First-principles data

According to r²SCAN, the 99Ru Mössbauer resonance in PdRuNi₂ in P4/mmm, no. 123 has a δ(Ru) relative to metallic Ru of 0.04 mm/s, a quadrupolar coupling constant at the Ru nucleus of -0.03 mm/s, a principal EFG component V_zz at the Ru site of -0.40 ×10²¹ V/m² and an asymmetry parameter η of the Ru EFG tensor of 0.00.
According to r²SCAN+rVV10, the 99Ru Mössbauer spectrum of Pd2RuTe6 in Pnnm has a δ(Ru) relative to metallic Ru of -0.53 mm/s, a quadrupolar coupling constant at the Ru nucleus of -0.31 mm/s, a principal EFG component V_zz at the Ru site of -4.00 ×10²¹ V/m² and an asymmetry parameter η of the Ru EFG tensor of 0.10.
According to r²SCAN, the 99Ru Mössbauer resonance in Ru₂Cs₂OF₁₀ in P2/c, no. 13 has a δ(Ru) relative to metallic Ru of 0.07 mm/s, a quadrupolar coupling constant at the Ru nucleus of -0.41 mm/s, a principal EFG component V_zz at the Ru site of -5.24 ×10²¹ V/m² and an asymmetry parameter η of the Ru EFG tensor of 0.33.
According to r²SCAN, the 99Ru Mössbauer resonance in RuCoMn₄ in Cmmm, no. 65 has a δ(Ru) relative to metallic Ru of -0.03 mm/s, a quadrupolar coupling constant at the Ru nucleus of 0.13 mm/s, a principal EFG component V_zz at the Ru site of 1.67 ×10²¹ V/m² and an asymmetry parameter η of the Ru EFG tensor of 0.74.